Simulation summary

Task: estimate the r2SCAN with the gap of HSE06, with independent particles result for Bi7O24Ti6Y in P1, No. 1.
Answer: k_film(633 nm) 0.00 and n (film, λ = 633 nm) 2.40